Simulation summary

Compound & Space group & Case & Theory & Remark & Result \\
\hline
Mg2CdO3 & P-3m1, no. 164 & nitrogen incorporated on the oxygen sublattice (next to 3 Cd and 3 Mg), 1 of 12 replaced & PBE & doubtful & net spin moment of the cell 1 μB; largest spin moment on one atom 0.437 μB \\
MgO & - & antimony incorporated on the magnesium sublattice, 1 of 16 replaced & r2SCAN+rVV10 & - & net spin moment of the cell 1 μB; largest spin moment on one atom 0.244 μB \\
Ga2PSb & R3m, no. 160 & neutral gallium vacancy (next to 3 P and 1 Sb), 32-atom supercell & LDA & doubtful & net spin moment of the cell 0.087 μB; largest spin moment on one atom 0.011 μB \\
GeBi2Te4 & - & arsenic incorporated on the tellurium sublattice (next to 3 Bi) in a sheet, 1 of 16 replaced & r2SCAN & doubtful & net spin moment of the cell 0.333 μB; largest spin moment on one atom 0.035 μB \\
Cu2InGaO4 & P-3m1, no. 164 & lead incorporated on the gallium sublattice, 1 of 4 replaced & PBE0 & doubtful & net spin moment of the cell 0.500 μB; largest spin moment on one atom 0.127 μB \\
CsAlO2 & Fd-3m, no. 227 & neutral interstitial aluminum, 32-atom supercell & PBEsol & - & net spin moment of the cell 1 μB; largest spin moment on one atom 0.458 μB \\
Ga4P3As & P-4m2, no. 115 & neutral phosphorus vacancy (site 2 of 2), 32-atom supercell & PW91 & doubtful & net spin moment of the cell 0.001 μB; largest spin moment on one atom 0.000 μB \\
CdZnS2 & R3m & neutral Zn vacancy, 28-atom cell & LDA & doubtful & net spin moment of the cell 0.459 μB; largest spin moment on one atom 0.082 μB \\
CoNiTi2O6 & R3, no. 146 & neutral cobalt antisite on the titanium site (site 1 of 2), 40-atom supercell & r2SCAN+rVV10 & not the ground state & net spin moment of the cell 21 μB; largest spin moment on one atom 2.619 μB \\
Ge3N4 & I-43d, no. 220 & bismuth incorporated on the germanium sublattice, 1 of 12 replaced & AM05 & doubtful: the moment doesn't fit the electron count, so bands are partly filled on this k-mesh & net spin moment of the cell 0.778 μB; largest spin moment on one atom 0.112 μB \\
MgTe & I4/mmm, no. 139 & antimony incorporated on the magnesium sublattice, 12.5% Sb doping, +1.5% biaxial strain in the (001) plane & PBE & doubtful & net spin moment of the cell 0.102 μB; largest spin moment on one atom 0.023 μB \\
ZnIn2S4 & - & bismuth incorporated on the zinc sublattice in a sheet, at an equibiaxial in-plane strain of +1.2%, 1 of every 4 replaced & PBE+D3(BJ) & doubtful & net spin moment of the cell 0.188 μB; largest spin moment on one atom 0.010 μB \\
Cd3MgZn2S4Se2 & P3m1, no. 156 & neutral zinc vacancy (next to 4 S), 36-atom supercell & PBE & doubtful: the moment doesn't fit the electron count, so bands are partly filled on this k-mesh & net spin moment of the cell 1.542 μB; largest spin moment on one atom 0.230 μB \\
CsHgF3 & P4/mmm, no. 123 & neutral mercury vacancy, -1.2% biaxial strain in the (001) plane, 30-atom supercell & PBEsol & doubtful & net spin moment of the cell 0.406 μB; largest spin moment on one atom 0.038 μB \\
insoluble anhydrite (CaSO4) & - & silver incorporated on the calcium sublattice, 1 of 8 replaced & PBEsol & - & net spin moment of the cell 1 μB; largest spin moment on one atom 0.430 μB \\
Ga2NbSbO8 & Cm, no. 8 & neutral gallium vacancy (site 2 of 2), 36-atom supercell & PBEsol & doubtful & net spin moment of the cell 3 μB \\
ReNCl4 & I4, no. 79 & sulfur incorporated on the nitrogen sublattice, 1 of 4 replaced & rev-vdW-DF2 & - & net spin moment of the cell 1 μB; largest spin moment on one atom 0.310 μB \\
Zn2SnGeO6 & R3 & neutral Sn vacancy, 40-atom cell & r2SCAN+D3(BJ) & - & net spin moment of the cell 4 μB; largest spin moment on one atom 0.385 μB \\
Mg3ZnO4 & R-3m, no. 166 & neutral zinc vacancy, 32-atom supercell & LDA & - & net spin moment of the cell 1.996 μB; largest spin moment on one atom 0.231 μB \\
buetschliite (K2CaC2O6) & - & aluminum incorporated on the carbon sublattice, dopant: Al, 25% & AM05 & doubtful: the moment doesn't fit the electron count, so bands are partly filled on this k-mesh & net spin moment of the cell 0.837 μB; largest spin moment on one atom 0.220 μB \\
HfSnO4 & Cmmm, no. 65 & antimony incorporated on the tin sublattice, doped at 1 in 4, biaxially strained by +3% in the (001) plane (tetragonal {001}) & LDA & doubtful & net spin moment of the cell 0.000 μB; largest spin moment on one atom 0.000 μB \\
ZrSe2 & P-3m1, no. 164 & antimony incorporated on the selenium sublattice, +0.75% (0001) epitaxial strain, dopant fraction 1/18 & LDA & doubtful & net spin moment of the cell 0.000 μB; largest spin moment on one atom 0.000 μB \\
GeSn3Si2N8 & C2, no. 5 & neutral tin vacancy (site 2 of 2), 28-atom supercell & LDA & - & net spin moment of the cell 4 μB; largest spin moment on one atom 0.823 μB \\
Ba2HfZrO6 & P4/mmm, no. 123 & neutral hafnium antisite on the barium site, 30-atom supercell & PBE & doubtful: the moment doesn't fit the electron count, so bands are partly filled on this k-mesh & net spin moment of the cell 1 μB; largest spin moment on one atom 0.676 μB \\